DFT results

r²SCAN+SOC run on intermetallic CaAu₂GaAl (I4̄m2) finished: formation energy from the elements = -0.66 eV per atom
PBEsol run on strontiofluorite (SrF₂) finished: formation energy from the elements = -3.94 eV per atom [lab value: formation enthalpy = -1214.6 kJ/mol (298 K)]